Computed values

| Compound | Space group | System | Theory | Work function [eV] |
|---|---|---|---|---|
| 2H-LaBr2 | P63/mmc | sheet, 1 layer | r2SCAN+D3(BJ) | 4.10 |